{"formula": "In₇GaN₈", "sg": "P3m1", "xc": "GGA-PBEsol", "length of lattice vector a [angstrom]": 3.496, "lattice parameter c [angstrom]": 22.70}
{"formula": "YPtGa3", "sg": "I-4m2", "xc": "GGA-PBEsol", "DOS within ~0.4 eV of E_F [states/eV per atom]": 0.388}
{"formula": "D023 HfAl₃(100)", "sg": "I4/mmm", "case": "4.0 Å thick", "xc": "GGA-PBE", "DOS within ~0.2 eV of E_F [states/eV per atom]": 0.552}
{"formula": "YIn3N4", "sg": "R-3m", "xc": "WC", "calculated band gap E_g [eV]": 0.6}
{"formula": "half-Heusler LiInSn", "sg": "F4̄3m", "xc": "GGA-PBEsol", "remark": "doubtful", "DOS within ~0.2 eV of E_F [states/eV per atom]": 0.065}
{"formula": "Fe₃Co(100)", "sg": "Pmma", "case": "7.9 Å thick", "xc": "MEAM (force field)", "surface formation energy [J m⁻²]": 2.4}
{"formula": "HfZr3N4", "sg": "Fmmm", "xc": "PBE+rVV10L", "DOS within ~0.4 eV of E_F [states/eV per atom]": 0.311}
{"formula": "NiCu₂(001)", "sg": "I4/mmm", "case": "10.6 Å thick", "xc": "MEAM (force field)", "surface formation energy [J m⁻²]": 1.4}
{"formula": "Sb₄Se₃Te₃", "sg": "P1̄", "case": "Bi_Se (6-fold site), sublattice concentration 1/9", "xc": "PBE+D3(BJ)", "substitution energy E_sub [eV]": 1.3}
{"formula": "CuCrSe₂(112̄0)", "sg": "R3m", "case": "7.4 Å thick", "xc": "GGA-PBEsol", "workfunction [eV]": 4.8}
{"formula": "VNbS4", "sg": "Pm", "case": "sheet, 2 layers", "xc": "PBE+D3(BJ)", "DOS within ~0.2 eV of E_F [states/eV per atom]": 0.507, "degree of spin polarisation around E_F [%]": -27.53, "max. atomic spin moment m_s [Bohr magnetons]": 0.962}
{"formula": "rutile-type ZrO₂(001)", "case": "8.1 Å thick", "xc": "GGA-PBEsol", "surface formation energy [J m⁻²]": 1.9, "measured": "ZrO2 (monoclinic, P21/c): mean surface energy = 1.9 J/m² (surface enthalpy, derived from experimental data)"}
{"formula": "SiC", "sg": "P6̄m2", "case": "two-dimensional crystal, layer count 4", "xc": "LAK", "remark": "doubtful", "ionization potential (IP) [eV]": 5.4, "measured": "SiC (cubic, F-43m): ionisation energy = 7 eV (photoemission threshold)"}
{"formula": "ilmenite-type MgSnO₃", "case": "Sb_Mg, sublattice concentration 1/8", "xc": "PBE+D3(BJ)", "remark": "doubtful: it includes the strain energy of another functional's geometry", "substitution energy E_sub [eV]": 5.8}
{"formula": "Na₄Li₂CdBr₈", "sg": "I4/mmm", "xc": "SevenNet-l3i5+D3(BJ) (machine-learned potential)", "V/N [Å³ per atom]": 25}
{"formula": "CdHgS₂(100)", "sg": "Pmn2₁", "case": "8.5 Å thick", "xc": "HSE06@PBE", "ionization potential (IP) [eV]": 6.5}
{"formula": "ZnO", "sg": "I4/mmm", "case": "neutral Vac_Zn, biaxial ε_∥ = -0.8% on (001), 32 atoms/cell", "xc": "GGA-PBEsol", "avg. 1NN radial relaxation around the defect (+ outward, − inward) [angstrom]": 0.144, "greatest distance moved by any host atom [angstrom]": 0.158}
{"formula": "Si₂CGe(010)", "sg": "Cm", "case": "3.5 Å thick", "xc": "GGA-PBE", "remark": "doubtful: it includes the strain energy of another functional's geometry", "surface formation energy [J m⁻²]": 0.5}
{"formula": "Cd₂PCl(112̄0)", "sg": "R3m", "case": "4.3 Å thick", "xc": "WC", "electron affinity [eV]": 3.7}
{"formula": "Mo₂P₂O(0001)", "sg": "R3̄m", "case": "18.6 Å thick", "xc": "r²SCAN", "workfunction [eV]": 4.8}
{"formula": "ZnSe", "case": "(110) thin film, ~12 Å thick, outermost Se replaced by O", "xc": "HSE06@PBE", "calculated E_g^dir [eV]": 1.407}
{"formula": "LaY(101̄0)", "sg": "R3̄m", "case": "7.4 Å thick", "xc": "PET-OMat-S (machine-learned potential)", "surface formation energy [J m⁻²]": 0.8}
{"formula": "ZrWN₂", "sg": "P6̄m2", "case": "neutral Vac_N (next to 2 W and 3 Zr), relative to the pure elements, supercell of 32 atoms", "xc": "r²SCAN", "remark": "doubtful: it includes the strain energy of another functional's geometry", "formation enthalpy [eV]": 1.6}
{"formula": "orthorhombic BaH₂(100)", "case": "9.9 Å thick", "xc": "HSE06@PBE", "calculated band gap E_g [eV]": 3.8}